trigonal InAlB2N4 (space group P3m1, trigonal) / MACE-MPA-0 (machine-learned potential) / volume 9.3 Å³/atom
orthorhombic TaNb2VN4 (space group Pmm2, orthorhombic) / PET-OMAD-S+D3(BJ) (machine-learned potential) / volume 9.9 Å³/atom
monoclinic C4H7N3S2 (space group P2_1/c, monoclinic) / rVV10 / lowest optical phonon at the zone centre (negative if imaginary) 24.29 cm⁻¹
GaSe2 (space group P1) / DD-r2SCANH / calculated band gap 1.53 eV